Simulation summary

KYS2 (space group R-3m) by WC → computed minimum direct band gap 2.922 eV
Al$_2$SSe$_2$ (space group I4$_1$md) by MACE-MPA-0 (machine-learned potential) → K$_0$ 26 GPa